Computed values

We ran LDA on As substituting for O (site 3 of 3) in InMoO4F (C2/m) (1 in 16) and found that its total spin moment per cell is 1 μB and its largest atomic spin magnetic moment is 0.644 μB.
We ran PET-OMat-S (machine-learned potential) on Al4Ni8Ti2ScZr (#139) and found that its average volume per atom is 13.4 Å3/atom.
We ran MS1 on a neutral As vacancy (site 2 of 6) in GaAl6PAs6 (R3m) (42-atom cell) (remark: doubtful) and found that its total spin moment per cell is 1 μB.
When a neutral Ta interstitial in Y3Zr3TaN8 (R-3m) (60-atom cell) is calculated with OFR2, the N(E) within ~0.4 eV of E_F is 0.208 states/eV per atom.